DFT results

At the PBEsol on r²SCAN geometries level, Cu interstitial in a-Sc₂O₃ (charge state +2, EF at midgap, averaged over the lowest-energy site of each cell) (remark: not checked against measurements; a learned potential made the glass) shows a solution energy with bulk copper as the reference state of 1.62 eV and a solution energy (atomic Cu reference) of -2.46 eV.
At the RPBE on r²SCAN geometries level, an interstitial Mn atom (Mnᵢ) in WC (tungsten carbide) (space group No. 187) (remark: not checked against measurements) shows an impurity formation energy of Mn with μ_Mn = E_bulk(Mn) of 6.46 eV.
At the r²SCAN+rVV10 on rescaled r²SCAN geometries level, an interstitial O atom (Oᵢ) in Au (gold) (space group No. 225) (ground-state configuration, O adjacent to 4 Au, O₂ gas as the O reservoir) (remark: the same calculation in r2SCAN missed its lab check on heats of solution) shows a solution energy E_sol excluding zero-point energy of 1.16 eV and an energy of solution corrected for zero-point vibrations using r2SCAN frequencies of 1.18 eV.
According to DFT-r2SCAN, an isolated Cu atom dissolved interstitially in a-C:H (H atomic fraction 36%) (charge state -1, EF at midgap, averaged over the lowest-energy site of each cell) (remark: not checked against measurements; the glass is a bond-switching model; the glass settled further in some cells) has a solution energy with bulk copper as the reference state of 2.68 eV and a solution energy (atomic Cu reference) of -1.21 eV.